1. hydroxylated monoclinic ZrO2(-111), with 4.5 bridging OH per nm², surface Zr atom (bonded to 6 O, and to P of the adsorbate; 1.6 Å below the adsorbate-free surface's top heavy atom) beside intact adsorbed PH3, coverage 0.75 per nm²: r²SCAN ΔSCF on r²SCAN+rVV10 geometries (remark: its lab check passed, but had no case like this; its calibration, in a metal, may not carry over; less sure for a transition metal in a compound) core-level Zr 3d5/2 binding energy (from the vacuum level of the adsorbate-free surface, calibrated to one measured line) 185.83 eV